{"compound": "3C-SiC", "space_group": "F4̄3m, cubic", "system": "(Vac_C–Vac_C) defect complex, 3C polytype, charge +1, spin 1/2, about Cs symmetry, nucleus: Si with 4 C at 1.88 to 1.92 Å, 3.1 Å from the atom with the most spin, mean of 2 alike", "method": "PBEsol on HSE06 geometries", "N↑ − N↓ in the atom's Voronoi cell [electrons]": 0.005}
{"compound": "Si", "system": "point defect Ag_Si, charge -2, spin 1/2, about C1 symmetry, nucleus: Si with 4 Si at 2.34 to 2.37 Å, 5.92 Å from the atom with the most spin", "method": "HSE06", "N↑ − N↓ in the atom's Voronoi cell [electrons]": 0.022, "net s-electron spin within the atom's projector augmented-wave sphere [electrons]": 0.002, "site-projected net spin of p character (PAW sphere) [electrons]": 0.007, "d contribution to the site's PAW-sphere spin magnetisation [electrons]": 0.001}
{"compound": "monoclinic HfO₂", "system": "(F_O–Vac_O) defect complex, charge -2, spin 1/2, on the O site with 4 Hf at a mean 2.20 Å and the O site with 3 Hf at a mean 2.08 Å, about C1 symmetry, nucleus: Hf with 7 O at 2.06 to 2.23 Å, 3.95 Å from the atom with the most spin", "method": "r2SCAN on HSE06 geometries", "N↑ − N↓ in the atom's Voronoi cell [electrons]": 0.025}